| Compound | Symmetry | System | Functional | Remark | Result |
|---|---|---|---|---|---|
| Ti-Mo-Al compound Ti5Mo4Al | P4/mmm, tetragonal | - | MACE-MPA-0 (machine-learned potential) | - | volume 16.0 Å³ per atom |
| Ag-Ta-Cu compound AgTaCu2 | P-6m2, hexagonal | - | DFT-PBEsol | without LO-TO splitting | highest zone-center phonon frequency 219 cm⁻¹ |
| Hg7S3SeTe3 | R3m, rhombohedral | with the lattice vectors of Cd7S3SeTe3 | PET-OMat-S (machine-learned potential) | without LO-TO splitting | highest zone-center phonon frequency 258 cm⁻¹ |
| Mn-Co compound Mn3Co | Pm-3m, cubic | - | LAK | doubtful: a missing or small moment may come from starting with too little spin, or none | volume 10.7 Å³ per atom |
| MgCdCu2O4 (magnesium cadmium copper oxide) | R3m, rhombohedral | - | r2SCAN+rVV10 | - | net magnetic moment 0.24 μB per atom |
| La2ZrTiGe2 (lanthanum zirconium titanium germanide) | Immm, orthorhombic | - | PET-OMat-S (machine-learned potential) | - | bulk modulus 57 GPa |
| CsBiSTe | R3m, rhombohedral | - | PBEsol0+SOC | - | elastic constant C33 59.95 GPa; elastic constant C44 20.37 GPa; Poisson's ratio (Hill average) 0.310; longitudinal speed of sound in a polycrystal 2.956 km/s; transverse speed of sound in a polycrystal 1.552 km/s; elastic Debye temperature 159.2 K |
| wurtzite zinc telluride | P63mc, hexagonal | under uniaxial strain of -1.5% in the [11-20] direction | PET-OMat-S (machine-learned potential) | - | energy relative to the unstrained cell 1.199 meV/atom; uniaxial stress, positive in tension -0.882 GPa |
| Sr2CN2F2 | P-3m1, trigonal | - | DFT-HSE06 | - | theoretical smallest direct gap 4.947 eV |
| rhombohedral BiAlO3 | R3c | - | DFT-HSE06 | - | formation energy -2.13 eV per atom |
| CsZnAs | C2/m | at 2 GPa | DFT-r2SCAN | - | theoretical band gap 1.40 eV |
| CaVNiAs2 (calcium vanadium nickel arsenide) | I-4m2, tetragonal | - | MACE-MPA-0 (machine-learned potential) | - | elastic constant C44 17.51 GPa; Poisson's ratio (Hill average) 0.330; longitudinal speed of sound in a polycrystal 4.002 km/s; transverse speed of sound in a polycrystal 2.016 km/s; elastic Debye temperature 255.4 K |
| Mg4ZnCdO6 (magnesium zinc cadmium oxide) | C2/m, monoclinic | - | r2SCAN+D3(BJ) | - | formation energy -2.45 eV per atom |
| Ru-Pt compound Ru3Pt | Pm-3m, cubic | - | DFT-r2SCAN | - | bulk modulus 324 GPa |
| CrB-type YSi | Cmcm | -3% uniaxial strain along [010] | CHGNet 0.3.0 (machine-learned potential) | without LO-TO splitting | highest zone-center phonon frequency 237 cm⁻¹ |
| ordered Sn0.125Si0.875 | P-4m2, tetragonal | - | DFT-r2SCAN | - | lattice constant a 3.940 Å; lattice constant c 11.19 Å; density 3.015 g/cm³; mean distance to the nearest neighbour 2.394 Å; shortest distance from Sn to its first shell of neighbours 2.543 Å; longest distance from Sn to its first shell of neighbours 2.543 Å |